formula, space group, case, theory, remark, result, experiment
CdO, Fm-3m, -, DFT-PBEsol, -, longitudinal speed of sound in a polycrystal 5.088 km/s; transverse speed of sound in a polycrystal 2.451 km/s; elastic Debye temperature 348.5 K, "Debye temperature = 255 K (NaCl structure, diffraction, divalent-ion scattering factors, X-ray Debye-Waller factors)"
Sn3Ge4Si5, P3m1, "neutral Si vacancy (site 4 of 5), 36-atom cell, from the pure elements", DFT-PBEsol, -, formation energy 2.8 eV, -
Al4Cu, No. 71, "(001) face, d_slab = 7.0 Å", DFT-PBEsol, -, mean distance to the nearest neighbour 2.692 Å; distance between the film's outermost nuclei 5.428 Å; shortest distance between two atoms 2.659 Å, -
In2AuSb2, No. 2, "neutral antisite gold on the indium sublattice, periodic cell with 30 atoms", rSCAN, -, density of states within about 0.4 eV of the Fermi level 0.359 states/eV per atom, -
Cu, -, "film with its surfaces parallel to the (111) planes, ~10 Å thick, outermost Cu replaced by Sb", DFT-PBEsol, -, mean distance to the nearest neighbour 2.525 Å; height between the outermost atoms 9.218 Å; distance from a replaced site to the nearest atom of the rest of the film 2.942 Å, -
bütschliite CaK2C2O6, -, "strontium substitutional on potassium, 25% Sr doping", revPBE+D3(BJ), -, net spin moment of the cell 1 μB; largest spin moment on one atom 0.105 μB, -
rock-salt SnSe, -, "(110) face, d_slab = 8.4 Å", DFT (LDA), -, calculated band gap 0.6 eV, "bulk SnSe (orthorhombic, Pnma): band gap = 0.9 eV"
layered hexagonal AlN, -, "(10-10) face, d_slab = 11.4 Å", PBEsol+D3(BJ), doubtful: it includes the strain energy of another functional's geometry, surface energy 2.5 J/m2, -
fcc Al, -, "(001) face, d_slab = 4.0 Å", DFT-PBE, "doubtful: the k-mesh, or the interpolation on it, may be too coarse", density of states within about 0.2 eV of the Fermi level 0.427 states/eV per atom, -
SnSTe, No. 156, -, rev-vdW-DF2, -, density of states within about 0.4 eV of the Fermi level 0.427 states/eV per atom, -
rock-salt BaSe, Fm-3m, "(001) surface, 16.7 Å film", DFT (LDA), doubtful: it includes the strain energy of another functional's geometry, surface energy 0.4 J/m2, -
Zr3HfO8, No. 1, -, MACE-MPA-0+D3(BJ) (machine-learned potential), -, shear modulus (Hill average) 99.29 GPa; Young's modulus (Hill average) 257.3 GPa; highest zone-centre vibration of the computed cell 685.8 cm⁻¹; energy of mixing from ZrO2 and HfO2 in the Pca21 structure 1.614 meV/atom; Poisson's ratio (Hill average) 0.296; longitudinal speed of sound in a polycrystal 6.997 km/s, -
In2CS, No. 160, "(11-20) face, d_slab = 5.7 Å", DFT-PBEsol, -, surface energy 0.9 J/m2, -
Si3CGe2, No. 8, "phosphorus substitutional on carbon (site 1 of 2), 1 in every 6 substituted", DFT-r2SCAN, -, density of states within about 0.4 eV of the Fermi level 0.101 states/eV per atom, -
FeNi3, No. 139, -, DFT-PBE, -, net magnetic moment 1.1 μB/atom, "FeNi3 (Cu3Au type, Pm-3m): saturation moment per atom = 1.2 μB (ordered, approximate)"
AlGaInP3, No. 8, "(010) face, d_slab = 6.0 Å", PBE0@PBE, -, calculated band gap 2.0 eV, -